Calculated properties

Task: estimate the r²SCAN+rVV10 result for a C atom (in C7H12HfNO; bonded to H, 2 C and Hf; one of 5 alike) of the adsorbed product of the step O-Hf(C5H5)(NMe2)2* + H2O → O-Hf(C5H5)(NMe2)(OH)* + HNMe2 (earlier: HfCp(NMe2)3 binds at O-H and loses NMe2 as HNMe2) on a-HfO₂ (6.7 OH/nm²) (coverage 0.84 per nm²) (remark: one small patch, and a learned potential made the glass; the product may have lower forms).
Answer: length of the C–H bond 1.08 Å, shortest C-C bond distance 1.41 Å, largest bond length d(C–C) 1.42 Å, length of the C–Hf bond 2.52 Å and vertical offset Δz from the highest non-H atom of the pre-adsorption surface 2.2 Å

Task: estimate the r²SCAN+rVV10 result for a C atom (in CH5O3Si; bonded to 3 H and Si) of the adsorbed product of the step O-SiH2Me* + O3 → O-SiHMe(OOOH)* (earlier: SiH3Me binds at O-H and loses H as H2) on α-cristobalite SiO2(101) with 4.9 single silanols per nm² (coverage 0.61 per nm²) (remark: the product may have lower forms).
Answer: length of the C–H bond 1.09 Å, length of the C–Si bond 1.84 Å and vertical offset Δz from the highest non-H atom of the pre-adsorption surface 1.4 Å